First-principles data

the Bethe-Salpeter equation (on r2SCAN's bands) predicts that YPS4 in P-1, no. 2 (gap: G0W0) has a S_1 exciton binding energy (BSE) of 0.461 eV, an energy spacing from the lowest singlet exciton (S_1) to the first nondark one of 0.000 meV and a singlet–triplet energy gap ΔE_ST of 100.6 meV.